Simulation summary

Compound & Space group & Case & Functional & Remark & Result \\
\hline
theta-Al2O3 & C2/m & Si on Al's site next to interstitial H, in its lowest form at each charge & DD-r2SCAN & the pair may not be bound; not checked against measurements & transition level (+2/0) above E_v 4.79 eV; pressure coefficient of ε(+2/0) − E_V 0 meV/GPa; d(E_C − E_T)/dp, +2/0 level 46 meV/GPa \\
MnP-type NiSi & Pnma, No. 62 & migration of the Au_{Ni}–V_{Ni} pair, path: the lowest for long-range travel along one line & RPBE & a rival form or path lies close; not checked against measurements & lowest eigenvalue of the saddle-point elastic dipole tensor relative to the orientation-averaged ground state (positive for lattice expansion) 0.3 eV; intermediate principal component of the activation elastic dipole, saddle point minus orientation-averaged ground state (positive if it expands the crystal) 3.4 eV; largest eigenvalue of ΔP_ij = P_ij(saddle) − ⟨P_ij(ground state)⟩ averaged over orientations (positive for lattice expansion) 5.8 eV \\
one Pt atom on a free-standing octahedral (1T) TiS₂ monolayer missing one S atom from the upper face and a nearest S atom from the lower face & - & - & RPBE on r2SCAN+rVV10 geometries & the same calculation in r2SCAN+rVV10 missed its lab check; the empty opening is metastable & E_sheet + E_free atom − E_sheet+atom at the most stable site 4.51 eV; energy at the penetration transition state, referenced to the free atom -3.64 eV; energy change from an adatom on the pristine sheet to the most stable site -0.86 eV; transition-state energy for passing through the sheet, relative to an adatom on the pristine sheet 0.01 eV \\
bare Pt(111) & - & reaction Ru(tmm)(CO)3 → Ru(tmm)(CO)2* + CO* (Ru(tmm)(CO)3 = tricarbonyl(trimethylenemethane)ruthenium) at a full inhibitor layer of (dimethylamino)trimethylsilane (bound by SiMe3(NMe2) → SiC5H14N* + ½ H2; 1.8 per nm²), 1.67 nm² cell & r2SCAN+rVV10 & the inhibitors move aside, over an unknown barrier & reacting Ru-C distance at the transition state 2.60 Å; reacting Ru-Pt distance at the transition state 2.58 Å; reacting C-Pt distance at the transition state 1.89 Å \\